DFT results

Within r2SCAN on HSE06 geometries, Y on Al's site next to Zn on Al's site in α-Al2O3 (space group R-3c) (charge +1, spin 1, about C1 symmetry, nucleus: Al with 6 O at 1.83 to 2.01 Å, 1.89 Å from the atom with the most spin) is found to have an aluminum-27 nuclear quadrupole coupling eQV_zz/h of -2.53 MHz and a Voronoi atomic spin population ρ of -0.007 electrons.
Within PBEsol on HSE06 geometries, a complex of Ti on the Al site and the H interstitial in wurtzite AlN (charge -1, spin 1/2, about Cs symmetry, nucleus: Al with 4 N at 1.85 to 1.91 Å, 3.22 Å from the atom with the most spin) is found to have an aluminum-27 nuclear quadrupole coupling eQV_zz/h of -3.99 MHz and a Voronoi atomic spin population ρ of 0.009 electrons.